| Compound | Case | Theory | Remark | Result |
|---|---|---|---|---|
| Σ3 asymmetric tilt grain boundary in face-centred cubic silver that joins an (110) plane to an (114) plane about the [1-10] tilt axis | - | DFT-r2SCAN | - | smallest distance between two Ag atoms 2.79 Å |
| free-standing (001) slab of polar orthorhombic (Pca21) Hf₀.₅Zr₀.₅O₂ with 6 cation layers | [001] polar axis, Hf and Zr on alternating atomic planes, coverage per 26 Å² of 1 NH₂⁻ (positive face) and 1 H⁺ (negative face) | PBEsol on r2SCAN+rVV10 geometries | not checked against measurements | surface energy σ (mean of both faces, relative to the crystal and free NH3 at 0 K) 1.36 J m-2; E_form from bulk monoclinic P21/c and free molecular NH₃ at 0 K 430.8 meV per cation; bulk energy difference ΔE, parent phase minus monoclinic (P21/c) phase 55.8 meV per cation |
| gas-phase reaction AsCl3 → AsCl2 + Cl | - | PBE0-D3(BJ) | - | As-Cl bond length to the leaving ligand in the reactant 2.168 Å; total Wiberg-Mayer bond order to the leaving ligand 0.92; relaxed force constant (1/compliance constant) of the scissile bond 226 N/m; Bader charge of the leaving ligand in the reactant -0.46 e; electronic dissociation energy to unrelaxed fragments 314 kJ mol⁻¹ |
| tetragonal (P42/nmc) Hf0.5Zr0.5O2 with Zn on 3.12% of the cation sites and compensating vacancies on 1.56% of the O sites | stress-free, one quasi-random Zr16Hf15ZnO63 cell | r2SCAN+rVV10 | - | Born effective charge Z* of Zn (average) 2.32 e; Born effective charge Z* of Hf (average) 5.27 e; Born effective charge Z* of Zr (average) 5.38 e; Born effective charge Z* of O (average) -2.66 e |
| transition state of the gas-phase oxidative addition Ir(MeCp) + H2O → IrH(MeCp)(OH) | singlet-state reaction | ωB97X-D3(BJ) | - | r(O–H) for the bond being broken 1.19 Å; Mayer bond order for the O-H bond being cleaved 0.48; bond-forming Ir···O distance 2.08 Å; Ir–O Mayer bond order (forming bond) 0.48; bond-forming Ir···H distance 1.74 Å; Ir–H Mayer bond order (forming bond) 0.55 |
| amorphous HfO₂ surface bearing 6.7 OH groups per nm² | reaction O-H* + Hf(NMe2)4 → O-Hf(NMe2)3* + HNMe2 (Hf(NMe2)4 = tetrakis(dimethylamido)hafnium) at a full inhibitor layer of hexafluoroacetylacetone (enol) (bound by Hhfac + OH* → C5HO2F6* + H2O; 2.5 per nm²), A = 1.19 nm², P = 10 Pa | transition-state theory on optB88-vdW//r2SCAN+rVV10 | not checked against measurements; a surface atom is drawn up, over an unknown barrier; an unconfirmed saddle; one patch of a glass that a learned potential made; with estimated vibrations | Arrhenius activation energy referenced to the adsorbed state at 250 °C 2.16 eV; log k (base 10, k in s⁻¹) for the surface reaction from the adsorbed state at 250 °C -10.9; decadic logarithm of the reverse reaction rate constant, k in s⁻¹, at 250 °C 9.1; log10 of the reactive sticking probability at 250 °C -22.3 |
| WF6 adsorbed on fluorinated bixbyite In2O3(111), with 3.4 bridging F per nm² | coverage 0.56 per nm², intact | r2SCAN+rVV10 | at best metastable, as a reacted form is lower in r2SCAN+rVV10; a bond of the surface opens | distortion energy of the surface on adsorption 1.53 eV; adsorbate deformation energy 3.20 eV; adsorbate-surface interaction energy E_int at the adsorbed geometry -6.39 eV; nonlocal vdW term of the adsorption energy -0.45 eV |
| single gas-phase pair of neutral Ni and Xe atoms | lowest-energy state found, with respect to the isolated atoms | scalar-relativistic Hartree-Fock | not checked against measurements | interaction energy ΔE_int at 0.7 Å 713.5 eV; interaction energy ΔE_int at 0.8 Å 437.1 eV; interaction energy ΔE_int at 0.9 Å 266.6 eV; interaction energy ΔE_int at 1 Å 164.5 eV; interaction energy ΔE_int at 1.1 Å 104.1 eV; interaction energy ΔE_int at 1.2 Å 67.75 eV |
| gaseous MnI3 | name: manganese triiodide | ωB97X-D3(BJ) | - | distance from the Mn centre to the nearest ligand I atom 2.511 Å; maximum centre-to-ligand Mn–I distance 2.614 Å; smallest ∠(I–Mn–I) 76 deg; widest I–Mn–I angle 142 deg |
| the aqueous cleavage of the Si-Si bond of SiH3-SiH3 (a cluster model of silicon) by HF with HCl | 3 further explicit waters, etchant at 1 mol/L, its parts already together, direct path with no adduct | PBE0-D3(BJ)/SMD//B3LYP-D4 | this method missed its lab check | effective activation Gibbs energy at 25 °C (maximum rise above the lowest preceding minimum, reactants included) 116.9 kJ mol⁻¹; log₁₀(k_TST/s⁻¹) per bond (25 °C, [preassociated etchant] = 1 M) -7.7 |
| reaction Ti(N(CH3)2)2(CH3)Cl* + H* → Ti(N(CH3)2)2Cl* + CH4* on Al-terminated γ-TiAl(110) | - | RPBE//rev-vdW-DF2 | - | activation energy E_a (reference: reactants adsorbed separately) 1.15 eV |
| AlH(acac) adsorbed on Al-terminated θ-CuAl2(001) | acac: acetylacetonate | rev-vdW-DF2 | the surface itself rearranges | change in work function due to adsorption of one adsorbate per 1.46 nm² -0.11 eV; highest unscaled harmonic adsorbate frequency ω_max 3067 cm^-1 |